Calculated properties

| formula | system | theory | remark | ionization energy averaged over both surfaces [eV] | EA (average of both surfaces) [eV] | calculated band-gap energy (counting any surface states) [eV] |
|---|---|---|---|---|---|---|
| a free-standing (100) film of 2 cation layers cut from non-polar orthorhombic (Pbcn) ZrO2 | indexed on a 5.0 × 5.6 × 5.2 Å cell, bare | HSE06 on r2SCAN+rVV10 geometries | not checked against measurements; the Pbcn crystal isn't quite a minimum; the film left that phase as it relaxed, and what it became depends on the search; the k-mesh can miss a band edge | 7.63 | 1.99 | 5.6 |